First-principles data

| crystal | symmetry | case | measured | method | remark | result |
|---|---|---|---|---|---|---|
| rhombohedral Bi<sub>2</sub>Se<sub>3</sub> | R-3m | substitutional C impurity at the Se site (3-fold site), 4.76% C | - | DFT-LDA | doubtful: the moment doesn't fit the electron count, so bands are partly filled on this k-mesh | total spin moment per cell 0.570 Bohr magnetons; highest spin moment of any atom 0.265 Bohr magnetons |
| Rh<sub>4</sub>Ni | Immm | (001) surface, 6.6 Å film | - | r2SCAN+SOC | doubtful | electron work function 4.79 eV |
| K3ScH2F4 | C2/m | - | - | hybrid DFT (HSE06) | doubtful | effective mass of electrons 3.11 m_0 |
| Sb<sub>2</sub>SSeI<sub>2</sub> | Pm | two-dimensional (2D) nanosheet, 3 layers | - | r2SCAN+D3(BJ) | - | calculated minimum direct band gap 1.538 eV |
| YPdTl | P31m | Au substituting for Tl, 1 in 9 | - | DFT (r2SCAN) | - | ΔE<sub>sub</sub> -0.37 eV |
| CrAl | Imma | (110) surface, 3.7 Å film | - | DFT (PBEsol) | - | specific surface energy 2.55 J/m² |
| ScZrPSe | R3m | - | - | DFT (PBEsol) | - | formation energy from the elements -1.56 eV atom⁻¹ |
| Fe<sub>3</sub>Sn | Pm-3m | (111) surface, 8.6 Å film | - | TM | - | total magnetic moment per atom 1.76 μB/atom |
| Zr<sub>4</sub>N<sub>4</sub>BrClI<sub>2</sub> | Fmm2 | - | - | HSE06+D3 | - | mean interatomic distance between chlorine and its 2 nearest neighbouring atoms 2.631 Å |
| Al2GeTe | I-42d | (110) surface, 10.5 Å film | - | PBEsol+D3 | - | ionisation energy 4.81 eV |
| wurtzite SiC | - | - | SiC (phase not stated): shear modulus 181 GPa (ceramic, 99.99% pure), Young's modulus 410 GPa (ceramic, 293 K) | PET-MAD-S 1.6 (machine-learned potential) | - | Voigt–Reuss–Hill shear modulus 171.5 GPa; E<sub>VRH</sub> 402.8 GPa; elastic stiffness coefficient c<sub>11</sub> 459.6 GPa; elastic stiffness coefficient c<sub>12</sub> 104.1 GPa; elastic stiffness coefficient c<sub>13</sub> 55.57 GPa; elastic stiffness coefficient c<sub>33</sub> 504.4 GPa |
| Cs<sub>4</sub>Ca<sub>4</sub>AsPSb<sub>2</sub> | I4mm | - | - | PET-OMat-S (machine-learned potential) | - | atomic volume 40.5 A^3/atom |
| Co2PdNi4 | R-3m | - | - | MACE-MPA-0 (machine-learned potential) | - | Voigt–Reuss–Hill shear modulus 96.94 GPa; E<sub>VRH</sub> 251.1 GPa; elastic stiffness coefficient c<sub>11</sub> 355.7 GPa; elastic stiffness coefficient c<sub>12</sub> 148.7 GPa; elastic stiffness coefficient c<sub>13</sub> 112.1 GPa; elastic stiffness coefficient c<sub>33</sub> 381.4 GPa |
| In3Ga3AsSb5 | P3m1 | neutral In vacancy (site 1 of 3), 36-atom cell | - | DFT (r2SCAN) | doubtful: the moment doesn't fit the electron count, so bands are partly filled on this k-mesh | calculated HOMO-LUMO energy gap ΔE<sub>HL</sub> 0.000 eV |
| ordered PtS<sub>0.2</sub>Se<sub>1.8</sub> | P3m1 | - | - | DFT (r2SCAN) | - | D(E) averaged from about 0.4 eV below to about 0.4 eV above E<sub>F</sub> 0.203 states/eV per atom |
| In<sub>3</sub>AlAsSb<sub>3</sub> | Cm | - | - | DFT (PBEsol) | - | atomic volume 31.7 A^3/atom |
| YMn4Al8 | I4/mmm | - | - | TM | - | D(E) averaged from about 0.4 eV below to about 0.4 eV above E<sub>F</sub> 0.641 states/eV per atom |
| Ba<sub>2</sub>SrPbSe<sub>4</sub> | P2/m | neutral antisite Sr on the Ba sublattice (site 1 of 2), 32-atom cell, from the pure elements | - | DFT-LDA | doubtful: it includes the strain energy of another functional's geometry | formation energy 0.19 eV |
| TaNbRu5Co | P4/mmm | Pt substituting for Co, 1 in 4 | - | BEEF-vdW | - | D(E) averaged from about 0.4 eV below to about 0.4 eV above E<sub>F</sub> 1.068 states/eV per atom |
| Ti<sub>4</sub>Rh<sub>5</sub>Cu | P4/mmm | neutral Cu-site vacancy, 40-atom cell, from the pure elements | - | DFT (r2SCAN) | - | formation energy 0.97 eV |
| KNaPdSe<sub>2</sub> | Cmc2<sub>1</sub> | (110) surface, 7.1 Å film | - | DFT (r2SCAN) | - | ionisation energy 3.82 eV |
| Sn2Ge3SiN8 | Imm2 | neutral N vacancy (next to 2 Ge and 2 Sn), 28-atom cell | - | hybrid DFT (HSE06) | - | calculated largest energy gap near the Fermi level 0.651 eV; calculated HOMO-LUMO energy gap ΔE<sub>HL</sub> 0.000 eV |
| Ca2CoIn8 | P4/mmm | neutral Ca vacancy, 33-atom cell, from the pure elements | - | DFT (r2SCAN) | - | formation energy 1.92 eV |
| TaMo<sub>2</sub> | P4/mmm | (110) surface, 4.5 Å film | - | DFT (r2SCAN) | - | calculated VBM–CBM gap 0.00 eV |